1. trigonal MgCdS$_2$ (P3m1): hybrid DFT (HSE06) optical dielectric constant 4.37, real part of the refractive index 2.09, n$_{max}$ − n$_{min}$ 0.011, below-bandgap Fresnel reflectance 0.125, electronic polarizability α$_e$ 12.1 Å³ per formula unit
2. monoclinic Zr(AsO$_4$)F (C2/m), CB electrons: HSE06 with spin–orbit coupling S at carrier concentration 1e+18 cm⁻³ and T = 900 K -834 μV K⁻¹, S at carrier concentration 1e+19 cm⁻³ and T = 900 K -635 μV K⁻¹, S at carrier concentration 1e+20 cm⁻³ and T = 900 K -437 μV K⁻¹, S at carrier concentration 1e+21 cm⁻³ and T = 900 K -242 μV K⁻¹
3. Ca4Ti3O10 (Pbca), holes: hybrid DFT (HSE06) (remark: The holes are so heavy that they may hop rather than move in bands, which the calculation assumes) S at carrier concentration 1e+18 cm⁻³ and T = 600 K 839 μV K⁻¹, S at carrier concentration 1e+19 cm⁻³ and T = 600 K 640 μV K⁻¹, S at carrier concentration 1e+20 cm⁻³ and T = 600 K 442 μV K⁻¹, S at carrier concentration 1e+21 cm⁻³ and T = 600 K 243 μV K⁻¹
4. gamma-Fe$_2$WO$_6$, at T = 600 K: r2SCAN+U wavenumber below which modes carry 50% of the heat in a polycrystal with 100 nm grains 75 1/cm, wavenumber below which modes carry 90% of the heat in a polycrystal with 100 nm grains 266 1/cm
5. tetragonal In$_2$TeS$_2$ (I4$_1$md): r2SCAN+rVV10 and r2SCAN elastic stiffness constant C$_{11}$ 40.9 GPa, elastic stiffness constant C$_{12}$ 9.1 GPa, elastic stiffness constant C$_{13}$ 11.3 GPa, elastic stiffness constant C$_{33}$ 36.4 GPa, elastic stiffness constant C$_{44}$ 14.3 GPa, elastic stiffness constant C$_{66}$ 9.2 GPa
6. AgAlP2S6 (C2), holes: HSE06 with spin–orbit coupling maximum power factor per unit relaxation time (PF/τ) at 300 K 14 ×10¹⁰ W/(m K² s), maximum power factor per unit relaxation time (PF/τ) at 600 K 25 ×10¹⁰ W/(m K² s), maximum power factor per unit relaxation time (PF/τ) at 900 K 30 ×10¹⁰ W/(m K² s)
7. tetragonal Cu$_4$HfSe$_4$ (I-42m): DFT (r2SCAN) largest electro-optic tensor element r$_{ij}$ 2.07 pm/V, maximum electro-optic figure of merit n³r 48.5 pm/V, largest electro-optic n³r normalised to the permittivity along the field 5.26 pm/V
8. trigonal ZrSeS (P3m1): r2SCAN with spin–orbit coupling (remark: The undoped crystal's own electrons and holes change the coefficient by 10 μV/K or more up to 10¹⁹ per cm³ at 900 K, and the second set's often at heavier doping and lower temperature too. Those values hang on the gap, and on giving electrons and holes the same relaxation time. r2SCAN usually makes a gap too narrow. HSE06 gives these bands a gap of 1.19 eV) Seebeck coefficient S$_a$ of the undoped material at 600 K -86 μV K⁻¹, Seebeck coefficient S$_a$ of the undoped material at 900 K -96 μV K⁻¹, Seebeck coefficient along c at zero doping and T = 600 K 478 μV K⁻¹, Seebeck coefficient along c at zero doping and T = 900 K 403 μV K⁻¹